DFT results

Within HSE06 hybrid DFT, Fe_La in A-type La2O3 (charge +2, spin 7/2, about Cs symmetry, nucleus: La with 7 O at 2.33 to 2.71 Å, 5.87 Å from the atom with the most spin, mean of 2 alike) (remark: hardly checked against measurements for such a metal; the isotropic part lacks core polarization) is found to have a ¹³⁹La Fermi contact hyperfine coupling of 1.38 MHz and an anisotropic ¹³⁹La hyperfine coupling constant b (A∥ = a + 2b) of 3.67 MHz.